1. bare m-HfO2(-111) surface, surface O atom (bonded to 3 Hf, and to Hf of the adsorbate; 0.5 Å below the adsorbate-free surface's top heavy atom; one of 2 alike) beside the adsorbed product of the step Hf(NEtMe)4 → Hf(NEtMe)3* + NEtMe*, coverage 0.76 per nm²: r2SCAN+rVV10 (remark: the product may have lower forms) smallest bonded O–Hf distance 2.22 Å, d_max(O–Hf) 2.36 Å, O–Hf(ads) bond length 2.27 Å